Simulation summary

vdW-DF-cx run on Zn2CuPd6 (100) (space group Fmmm), film thickness 4.0 Å finished: work function = 4.95 eV